SnGeSi₄O₁₂ in No. 21 / PBEsol (remark: doubtful: the cell and its end members may not have kept one structure) / alloy formation enthalpy from the C222 parent compounds GeSi₂O₆ and SnSi₂O₆: 3.937 meV per atom